formula, symmetry, system, method, remark, result
breithauptite (nickel antimonide), P63/mmc, "(0001)-oriented single crystal, current in the (0001) plane at 90° to [11-20], completely diffuse boundary scattering at the surfaces", r²SCAN + a Boltzmann size-effect model, not checked against measurements; its bulk resistivity comes from a calculation that missed its lab check, square-wire resistivity at 295 K (5 nm wide) 30.6 μΩ cm; square-wire resistivity at 295 K (10 nm wide) 19.1 μΩ cm; square-wire resistivity at 295 K (20 nm wide) 13.2 μΩ cm
α-cristobalite SiO2(101) with 4.9 single Si-OH groups per nm², -, "reaction Hf-O-H* + SiH3(NiPr2) → Hf-O-SiH3* + HNiPr2 (next cycle's ligand exchange; following O-H* + HfCl4 → O-HfCl3* + HCl and then O-HfCl3* + H2O → O-HfCl2(OH)* + HCl and then O-HfCl2(OH)* + H2O → O-HfCl(OH)2* + HCl and then O-HfCl(OH)2* + H2O → O-Hf(OH)3* + HCl; the grafted Hf is bonded to one O and one OH of the surface), 1.63 nm² surface cell", ωB97M-V//r²SCAN+rVV10, not checked against measurements, "adsorption energy before reaction (negative if bound) -0.84 eV; reaction energy (from the separated reactants to the separated products) -0.74 eV; reaction energy (from the separated reactants to the separated products, at the best site found) -0.83 eV; reaction energy (from the separated reactants to the adsorbed products, before desorption) -1.52 eV; desorption energy of the gaseous product 0.78 eV"
H_i close to the Si(001)–Si4O5N2 boundary, -, "0.9 Å into the Si from interface 2, bonded to 1 N at charge +1, bonded to 1 Si at charge -1, Fermi level at the VBM of Si, against H2 molecules", r²SCAN, one site in one model; not checked against measurements, formation energy (charge +1) 0.37 eV; formation energy (charge 0) 1.33 eV
CF3C(O)CC(O)CF2O(a) → CF2C(O)CC(CF3)O(a) + O(a) on the Cu(111) facet, -, -, r²SCAN+rVV10//rev-vdW-DF2, not checked against measurements, reaction energy (each species adsorbed separately) 1.17 eV
non-polar orthorhombic (Pbcn) Hf0.5Zr0.5O2 with Ta on 6.25% of the cation sites and N on 3.12% of the anion sites, -, "stress-free, one quasi-random Hf15Zr15Ta2O62N2 cell", r²SCAN+rVV10, -, effective coordination number of O 2.9; mean bond length of O 2.085 Å; effective coordination number of N 2.6; mean bond length of N 2.001 Å
Ga interstitial in a-Si3N4, -, Fermi level in the centre of the gap, r²SCAN+rVV10 on r²SCAN geometries, not checked against measurements; a learned potential made the glass; the guest binds to a flaw of the glass in some cells, most stable charge state 1 e
amorphous InGaZnO4 generated with a cooling rate of 3 K/ps, -, "O atom (neighbours Ga at 1.88 Å (which has 4 O), Ga at 1.89 Å (3 O), Ga at 1.92 Å (4 O); 3.01 Å from the defect) at an O vacancy (charge 0; the missing O was bonded to 1 In and 2 Ga; nearest metals Ga at 1.7 Å, In at 1.9 Å, Ga at 2.4 Å, In at 3.3 Å and Ga at 3.4 Å)", LAK ΔSCF on r²SCAN geometries, not checked against measurements; a learned potential made the glass, core-level O 1s binding-energy shift (relative to its element's mean in the defect-free film) 0.06 eV
Mo interstitial in a-Ti47N33O20, -, "initial guess: largest voids, structure relaxed, mean across sites", RPBE on r²SCAN geometries, the same calculation in r2SCAN missed its lab check; a learned potential made the glass; the glass settled further at some sites; other atoms move most in some hops; single hops understate the barrier to diffusion, barrier of the easiest single hop 1.42 eV; solution energy at the easiest hop's saddle (against bulk Mo) 3.04 eV